Calculated properties

rev-vdW-DF2 predicts that a bilayer of GaSe-type Ga2SSe (S-Ga-Ga-Se from the bottom) on H-MoTe2 midway between AbA BccB and AbA CaaC stacking (sites lettered from the bottom, anions in capitals, strained to a common lattice) (remark: not checked against measurements; sensitive to the choice of valence shells) has an energy relative to AbA BccB stacking of 22.48 meV per unit cell and an interlayer distance between facing atomic planes of 3.410 Å.